DFT results

Crystal & Symmetry & System & Functional & Result \\
\hline
InAl2NAs2 & Imm2, #44 & -2.25% biaxial strain parallel to (100), zero out-of-plane strain & SOGGA & E_strain 14.03 meV/atom; avg. in-plane stress (+ = tension) -5.292 GPa \\
stannite copper zinc germanium selenide & - & uniaxial strain ε = -3.6% along [100] & LDA & E_strain 4.393 meV/atom; uniaxial stress (tension positive) -1.800 GPa \\
Na2GeN2 & I4/mmm, #139 & (100)-plane biaxial strain: +0.75% & GGA-PBEsol & E_strain 0.660 meV/atom; avg. in-plane stress (+ = tension) 0.859 GPa \\
Lu2O2Te & P-3m1, #164 & (10-10)-plane biaxial strain: +1% & GGA-PBEsol & E_strain 2.284 meV/atom; avg. in-plane stress (+ = tension) 2.073 GPa \\